When the reaction SiH2CH3* → SiH(CH3)* + H* (decomposition of an adsorbed fragment; the group's H moves to a surface Ge atom that is two bonds from its site, and its Si atom bonds to a surface Ge atom that is two bonds from its site) at the two atoms of one dimer (Ge-SiH2CH3 and Ge-H) on otherwise clean Ge(001)-2×1 (2.56 nm² cell) is calculated with HSE06-D3(BJ)//r2SCAN+rVV10 (remark: r2SCAN+rVV10 missed its lab check on barriers; may be too high, as neighbouring dimers tilt alike at a saddle), the activation barrier is 0.98 eV and the reverse barrier is 0.77 eV.

We ran r2SCAN+rVV10 on the reaction CCl4(g) → CCl3* + Cl* (dissociative adsorption) at the two atoms of one dimer (bare As and bare As) on clean GaAs(001)-c(4×4)β (the dimer is the middle one of its block, 1.28 nm² cell) (remark: this method missed its lab check on barriers; its electronic state is in doubt; the path was followed in a higher electronic state; the saddle may be that of another motion) and found that its activation barrier (from the adsorbed state) is 1.14 eV, its transition-state energy (relative to the separated reactants) is 0.73 eV, its reverse barrier is 0.88 eV and its overall barrier (largest rise from any state to a later one) is 1.14 eV.

We ran rev-vdW-DF2 on r2SCAN+rVV10 geometries on the reaction Al-O + NH3 → Al-NH2 + H-O of one molecule with one Al-O bond in amorphous Al3O3N network (for a single 1.98 Å bond selected for its low transition-state energy, attacked Al coordinated by 4 O and 1 N, leaving O by 3 Al at 89° and 138° to that bond) (remark: barely checked against measurements; a learned potential made the glass; other bonds change too; probably about 0.2 eV too low, to judge by coupled cluster on molecules; the search is unsure in glasses with a metal; includes the molecule's move from another atom, where it may react more easily; the attacked bond doesn't fully break; a higher saddle may lie on the way) and found that its activation barrier (from the molecule's lowest state beside the bond) is 0.63 eV.

We ran r2SCAN+rVV10 on the reaction N-H* + SiH2(NEt2)2 → N-SiH2(NEt2)* + HNEt2 (first ligand exchange) on Si(100)-(2×1), with one NH2 and one H on each dimer, and every NH2 on the same side of the row (1.18 nm² cell) (remark: this method missed its lab check on barriers; a higher saddle may lie on the way; crowded by its periodic images) and found that its activation barrier (from the adsorbed state) is 1.01 eV, its transition-state energy (relative to the separated reactants) is 0.33 eV and its overall barrier (largest rise from any state to a later one, desorption included) is 1.01 eV.

When the reaction Si-O + HBr → Si-Br + H-O of one molecule with one Si-O bond in amorphous SiOCN containing 11 atomic percent hydrogen (modeled as Si40O40N18C10H14) (for the bond that gave the lowest TS in the search) is calculated with rev-vdW-DF2 on r2SCAN+rVV10 geometries (remark: barely checked against measurements; the glass is a bond-switching model; probably about 0.2 eV too low, to judge by coupled cluster on molecules), the activation barrier (from the molecule's lowest state beside the bond) is 0.93 eV.

When the etch step (*C)2(*CH)CH + HCl(g) → (*C)(*CH)CHCl + *CH (HCl breaking the C-C back bond) on diamond(100)-(2×1) with each dimer atom capped by one H (lateral cell size: 1.01 nm²) is calculated with HSE06-D3(BJ)//r2SCAN+rVV10 (remark: r2SCAN+rVV10 missed its lab check on barriers), the activation barrier (from the adsorbed state) is 4.09 eV, the transition-state energy (relative to the separated reactants) is 3.93 eV, the reverse barrier is 0.55 eV and the overall barrier (largest rise from any state to a later one) is 4.09 eV.

When the reaction H* + H* → H2(g) (recombinative desorption) at neighbouring atoms of two dimers in one row (Ge-H and Si-H) on Ge(001) surface with a 2×1 surface unit cell and H termination (2.56 nm² simulation cell) is calculated with HSE06-D3(BJ)//r2SCAN+rVV10 with a ωB97M-V cluster correction (remark: r2SCAN+rVV10 missed its lab check on barriers), the activation barrier is 2.51 eV and the overall barrier (largest rise from any state to a later one, desorption included) is 2.51 eV.

When the reaction O-ZnCl* + H2O → O-Zn(OH)* + HCl (co-reactant's ligand exchange; following O-H* + ZnCl2 → O-ZnCl* + HCl; the grafted Zn is bonded to one O and one OH of the surface) on hydroxylated rutile SnO2(110) at terminal and bridging OH coverages of 4.7 and 4.7 per nm² (1.29 nm² simulation cell) is calculated with r2SCAN+rVV10 (remark: this method missed its lab check on barriers; a lower path may exist; no saddle was found; other bonds change too; sensitive to the slab's thickness), the activation barrier (from the adsorbed state) is 1.96 eV.

We ran HSE06-D3(BJ)//r2SCAN+rVV10 on the reaction O-H* + O-Al(OiPr)2* → (O)2Al(OiPr)* + iPrOH (later ligand exchange; following O-H* + Al(OiPr)3 → O-Al(OiPr)2* + iPrOH; the grafted Al is bonded to one O and one OH of the surface) on amorphous SiO2 surface with 4.1 OH groups per square nanometer (computational cell spanning 1.45 nm^2) (remark: r2SCAN+rVV10 missed its lab check on barriers; one patch of a glass that a learned potential made) and found that its activation barrier is 0.11 eV, its reverse barrier (from the adsorbed products) is 0.30 eV and its overall barrier (largest rise from any state to a later one, desorption included) is 1.91 eV.

We ran HSE06-D3(BJ)//r2SCAN+rVV10 on the ligand transfer F* + SOCl2 → Cl* + SOFCl, which hands Cl to a top Zr atom (originally bonded to 6 F) on β-ZrF4 (-111) surface (in-plane supercell area: 1.80 nm2) (remark: r2SCAN+rVV10 missed its lab check on barriers; the barrier may be largely the molecule's release from another site) and found that its activation barrier (from the adsorbed state) is 1.59 eV, its transition-state energy (relative to the separated reactants) is 0.82 eV and its reverse barrier (from the adsorbed products) is 0.04 eV.

We ran rev-vdW-DF2//r2SCAN+rVV10 on the reaction OH* + H* → O* + H2(g) (elimination from an adsorbed fragment; the group's H leaves with the other site's H, and its O atom bonds to that site) at two bonded surface atoms (Ga-OH and N-H) on otherwise bare GaN(10-10) (1.32 nm² simulation cell) (remark: not checked against measurements) and found that its activation barrier is 4.47 eV and its reverse barrier (largest rise from a minimum to a saddle) is 0.38 eV.

We ran RPBE//r2SCAN+rVV10 on the ligand transfer O* + COCl2 → O-COCl* + Cl*, which hands Cl to a top Hf atom (originally bonded to 6 O) on HfO2(-111) (monoclinic phase, bare surface) (in-plane supercell area: 1.31 nm2) (remark: not checked against measurements; a lower path may exist; the saddle may be that of another motion) and found that its activation barrier (from the adsorbed state) is 0.22 eV, its transition-state energy (relative to the separated reactants) is 0.41 eV, its reverse barrier is 1.79 eV and its overall barrier (largest rise from any state to a later one) is 0.41 eV.

When the reaction N-Ti(NH2)2(NMe2)* + NH3 → N-Ti(NH2)3* + HNMe2 (co-reactant's ligand exchange; following N-H* + Ti(NMe2)4 → N-Ti(NMe2)3* + HNMe2 and then N-Ti(NMe2)3* + NH3 → N-Ti(NH2)(NMe2)2* + HNMe2 and then N-Ti(NH2)(NMe2)2* + NH3 → N-Ti(NH2)2(NMe2)* + HNMe2; the grafted Ti is bonded to one NH of the surface) on β-Si3N4(0001) functionalized with 6.0 NH2 and 6.0 NH per square nanometer (computational cell spanning 1.50 nm^2) is calculated with r2SCAN+rVV10 (remark: this method missed its lab check on barriers), the activation barrier (from the adsorbed state) is 0.98 eV, the transition-state energy (relative to the separated reactants) is 0.45 eV, the reverse barrier (from the adsorbed products) is 0.36 eV and the overall barrier (largest rise from any state to a later one, desorption included) is 0.98 eV.

We ran r2SCAN+rVV10 on the etch step *AlF2 + *O + HF(g) + H2O(g) → *AlF2-F + *O-H + H2O(g), where F is shared with Al (HF splitting its H-F bond over AlF2 and O, with H2O as the proton's relay) on amorphous Al2O3 with 7.2 F per nm² (at a site with one Al that starts bonded to F at 1.65, F at 1.72, O at 1.79 and O at 1.82 Å, 1.11 nm² cell) (remark: not checked against measurements; a higher saddle may lie on the way; one patch of a glass that a learned potential made; one site of one small amorphous model; other bonds change too; the barrier may be largely the molecule's release from another site; the molecule first splits at other atoms; the saddle covers only a later part of the step; the surface is metastable, as it has a lower form) and found that its activation barrier (from the adsorbed state) is 0.57 eV and its transition-state energy (relative to the separated reactants) is -1.71 eV.

We ran HSE06-D3(BJ)//r2SCAN+rVV10 on the etch step *AlCl + Cl2(g) → *AlCl-Cl + Cl (on 1 Al), where Cl is shared with Al (Cl2 splitting its Cl-Cl bond; once the site has reacted with 1 Cl2) on bare AlN(10-10) (0.93 nm² cell) (remark: not checked against measurements; a higher saddle may lie on the way; a lower path may exist; a spin crossing wasn't calculated; its electronic state is in doubt; the saddle covers only a later part of the step) and found that its activation barrier (from the start of the path) is 0.06 eV and its transition-state energy (relative to the separated reactants) is -2.90 eV.